{"compound": "LaAsO4", "space_group": "I41/a", "method": "DFT (r2SCAN)", "phonon free energy Fph(50 K) [meV/atom]": 69, "phonon free energy Fph(100 K) [meV/atom]": 68, "phonon free energy Fph(200 K) [meV/atom]": 58, "phonon free energy Fph(298 K) [meV/atom]": 41, "phonon free energy Fph(600 K) [meV/atom]": -48, "phonon free energy Fph(1000 K) [meV/atom]": -220}
{"compound": "Ba3SiS5", "space_group": "Pnma", "method": "r2SCAN+rVV10", "phonon free energy Fph(50 K) [meV/atom]": 35, "phonon free energy Fph(100 K) [meV/atom]": 31, "phonon free energy Fph(200 K) [meV/atom]": 11, "phonon free energy Fph(298 K) [meV/atom]": -20, "phonon free energy Fph(600 K) [meV/atom]": -155, "phonon free energy Fph(1000 K) [meV/atom]": -393}
{"compound": "L10 MnPd", "space_group": "P4/mmm", "method": "DFT (r2SCAN)", "phonon free energy Fph(50 K) [meV/atom]": 30, "phonon free energy Fph(100 K) [meV/atom]": 27, "phonon free energy Fph(200 K) [meV/atom]": 9, "phonon free energy Fph(298 K) [meV/atom]": -20, "phonon free energy Fph(600 K) [meV/atom]": -152, "phonon free energy Fph(1000 K) [meV/atom]": -387}
{"compound": "Ag1 Cr2 Se4", "space_group": "Fd-3m", "method": "DFT (r2SCAN)", "phonon free energy Fph(50 K) [meV/atom]": 29, "phonon free energy Fph(100 K) [meV/atom]": 24, "phonon free energy Fph(200 K) [meV/atom]": 4, "phonon free energy Fph(298 K) [meV/atom]": -28, "phonon free energy Fph(600 K) [meV/atom]": -167, "phonon free energy Fph(1000 K) [meV/atom]": -412}
{"compound": "Pb3Bi2S6", "space_group": "C2/m", "method": "r2SCAN+rVV10", "phonon free energy Fph(50 K) [meV/atom]": 23, "phonon free energy Fph(100 K) [meV/atom]": 16, "phonon free energy Fph(200 K) [meV/atom]": -11, "phonon free energy Fph(298 K) [meV/atom]": -50, "phonon free energy Fph(600 K) [meV/atom]": -211, "phonon free energy Fph(1000 K) [meV/atom]": -484}
{"compound": "La4 O7 Rh1", "space_group": "C2/m", "method": "DFT (r2SCAN)", "phonon free energy Fph(50 K) [meV/atom]": 49, "phonon free energy Fph(100 K) [meV/atom]": 46, "phonon free energy Fph(200 K) [meV/atom]": 33, "phonon free energy Fph(298 K) [meV/atom]": 11, "phonon free energy Fph(600 K) [meV/atom]": -96, "phonon free energy Fph(1000 K) [meV/atom]": -295}
{"compound": "C3 Cr2 Y2", "space_group": "C2/m", "method": "DFT (r2SCAN)", "phonon free energy Fph(50 K) [meV/atom]": 64, "phonon free energy Fph(100 K) [meV/atom]": 62, "phonon free energy Fph(200 K) [meV/atom]": 53, "phonon free energy Fph(298 K) [meV/atom]": 37, "phonon free energy Fph(600 K) [meV/atom]": -50, "phonon free energy Fph(1000 K) [meV/atom]": -222}
{"compound": "In1 Rh3 Se2 Sn1", "space_group": "R-3m", "method": "DFT (r2SCAN)", "phonon free energy Fph(50 K) [meV/atom]": 26, "phonon free energy Fph(100 K) [meV/atom]": 21, "phonon free energy Fph(200 K) [meV/atom]": -2, "phonon free energy Fph(298 K) [meV/atom]": -36, "phonon free energy Fph(600 K) [meV/atom]": -184, "phonon free energy Fph(1000 K) [meV/atom]": -439}
{"compound": "Cd1 Cu2 O4", "space_group": "I41/a", "method": "DFT (r2SCAN)", "phonon free energy Fph(50 K) [meV/atom]": 67, "phonon free energy Fph(100 K) [meV/atom]": 65, "phonon free energy Fph(200 K) [meV/atom]": 56, "phonon free energy Fph(298 K) [meV/atom]": 40, "phonon free energy Fph(600 K) [meV/atom]": -47, "phonon free energy Fph(1000 K) [meV/atom]": -217}
{"compound": "Ge1 I8 Na3 Tl3", "space_group": "R-3m", "method": "r2SCAN+rVV10", "phonon free energy Fph(50 K) [meV/atom]": 11, "phonon free energy Fph(100 K) [meV/atom]": -1, "phonon free energy Fph(200 K) [meV/atom]": -40, "phonon free energy Fph(298 K) [meV/atom]": -92, "phonon free energy Fph(600 K) [meV/atom]": -294, "phonon free energy Fph(1000 K) [meV/atom]": -622}
{"compound": "Mg1 Mn1 S4 Ti1", "space_group": "Imma", "method": "DFT (r2SCAN)", "phonon free energy Fph(50 K) [meV/atom]": 39, "phonon free energy Fph(100 K) [meV/atom]": 37, "phonon free energy Fph(200 K) [meV/atom]": 22, "phonon free energy Fph(298 K) [meV/atom]": -3, "phonon free energy Fph(600 K) [meV/atom]": -120, "phonon free energy Fph(1000 K) [meV/atom]": -335}
{"compound": "In4 S9 Sb2", "space_group": "P-3c1", "method": "DFT (r2SCAN)", "phonon free energy Fph(50 K) [meV/atom]": 30, "phonon free energy Fph(100 K) [meV/atom]": 26, "phonon free energy Fph(200 K) [meV/atom]": 5, "phonon free energy Fph(298 K) [meV/atom]": -26, "phonon free energy Fph(600 K) [meV/atom]": -166, "phonon free energy Fph(1000 K) [meV/atom]": -410}